An iron-on-chromium substitution in Cr₂V₃ [I4/mmm] (substituted fraction x = 1/10) was studied in DFT (r2SCAN), where its unit cell dimension a equals 2.901 angstrom, its c-axis lattice parameter equals 14.61 angstrom, its ⟨d⟩ from the doped site to its 8 NNs equals 2.498 angstrom and its change in average atomic volume equals -0.672 %.

Within DFT-PBEsol, NiPdFe₂Mn₂ [Amm2] (remark: doubtful) is found to have a unit cell dimension a of 3.581 angstrom, a cell parameter along the b axis of 3.570 angstrom, a c-axis lattice parameter of 10.74 angstrom, a D_calc of 9.352 g cm⁻³, a mean NN distance of 2.450 angstrom and an avg. distance from Pd to its 12 NNs of 2.560 angstrom.